DFT results

compound  case  method  remark  reaction energy (electronic) [eV]  ΔG at 200 °C with each gas at 1 bar [eV]  ΔG at 300 °C with each gas at 1 bar [eV]  ΔG at 400 °C with each gas at 1 bar [eV]
reaction Mo(CO)6(g) + Si2Cl6(g) + 3 H2(g) → MoSi2(s) + 6 CO(g) + 6 HCl(g)  -  RPBE//rev-vdW-DF2  this method missed its lab check, putting depositions too far uphill  7.16  2.00  0.99  0.01
reaction 1/2 [RuF5]2(g) + 5 Al(CH3)3(g) → Ru(s) + 5 Al(CH3)2F(g) + 5 CH3(g)  -  rev-vdW-DF2  this method missed its lab check, putting depositions too far uphill  -1.70  -5.33  -5.99  -6.65
the reaction Co(Me-amd)2(g) → Co(s) + 2 CH3CN(g) + C2H4(g) + 2 HCN(g) + 3 H2(g)  Me-amd: N,N'-dimethylacetamidinate  r2SCAN+rVV10//rev-vdW-DF2  this method missed its lab check, putting depositions too far uphill  5.61  -0.01  -0.98  -1.94
reaction Ir(acac)3(g) + 21/2 O2(g) → Ir(s) + 9 CO2(g) + 6 CO(g) + 15/2 H2(g) + 3 H2O(g)  acac: acetylacetonate  rev-vdW-DF2  this method missed its lab check, putting depositions too far uphill  -33.85  -44.68  -46.58  -48.50